First-principles data

According to r2SCAN+rVV10 on r2SCAN geometries, the recoil ejection of Si from the surface of bare Si0.5Ge0.5(100), with buckled dimers (p(2×2)) (kick along the outward normal to the Si atom, which has 3 Si-Ge bonds to the surface and lies 0.88 Å below the highest atom, 1.22 nm² cell at 0 K) (remark: not checked against measurements) has an unrelaxed removal energy of neutral Si (all atoms fixed) of 6.10 eV. According to PBEsol on r2SCAN geometries, the recoil ejection of WCl from the surface of (110)-oriented tungsten with 4.7 × 10¹⁴ chlorine atoms/cm² added to its bare surface (kick along the outward normal to the group WCl as a whole with ligands that it shared with its neighbours, which has 10 W-W, 1 W-Cl and 2 Cl-W bonds to the surface and whose W lies 1.83 Å below the highest atom, 0.85 nm² cell at 0 K) (remark: the same calculation in r2SCAN missed its lab check on differences between elements' cohesive energies) has a ΔE for removal of neutral WCl to infinity (all atoms frozen) of 11.75 eV. At the PBEsol on r2SCAN geometries level, the recoil ejection of SiCl3 from the surface of dimerized Si(100) (2×1) precovered with one H per dimer atom and loaded with an additional 3.4 HCl per nm² (outward momentum normal to the surface imparted to the entire SiCl3 moiety, attached via 1 Si–Si bond with its Si lying 1.19 Å beneath the topmost atom, 1.18 nm² simulation cell, 0 K) (remark: the same calculation in r2SCAN missed its lab check on differences between elements' cohesive energies) shows a ΔE for removal of neutral SiCl3 to infinity (all atoms frozen) of 3.01 eV. At the r2SCAN+rVV10 on r2SCAN geometries level, the recoil ejection of H from the surface of α-cristobalite SiO2(101) with 4.9 Si-CH3 per nm² (H knocked outward at 0° to the surface normal, no atom higher, 1 H-C bond to the substrate, 1.63 nm² supercell at 0 K) (remark: not checked against measurements) shows an unrelaxed removal energy of neutral H (all atoms fixed) of 4.85 eV.